Computed values

Task: estimate the LAK result for triclinic Mg₂MnI₃Br₃ in No. 1 (remark: doubtful: it includes the strain energy of another functional's geometry).
Answer: enthalpy of mixing ΔH_mix from the P3̄1m end members Mg₂MnI₆ and Mg₂MnBr₆ 11.27 meV atom⁻¹